First-principles data

anatase TiO2 co-doped with 1 In and 1 Ta on Ti sites per 16 formula units (lowest-energy ordering sampled, stress-free Pm structure) was studied in r²SCAN+rVV10 (remark: not checked against measurements), where its mean titanium–ligand distance equals 1.949 Å, its shortest Ti bond length equals 1.861 Å, its effective number of nearest neighbors around Ti equals 5.9, its maximum deviation of titanium from its ideal crystallographic position equals 0.13 Å, its mean indium–ligand distance equals 2.089 Å and its shortest In bond length equals 2.045 Å.
anatase TiO2 co-doped with 1 Bi and 1 Ta on Ti sites per 16 formula units (lowest-energy configuration found, zero stress, space group P1) was studied in r²SCAN+rVV10 (remark: not checked against measurements), where its mean titanium–ligand distance equals 1.942 Å, its shortest Ti bond length equals 1.720 Å, its effective number of nearest neighbors around Ti equals 5.7, its maximum deviation of titanium from its ideal crystallographic position equals 0.27 Å, its mean bismuth–ligand distance equals 2.249 Å and its shortest Bi bond length equals 2.183 Å.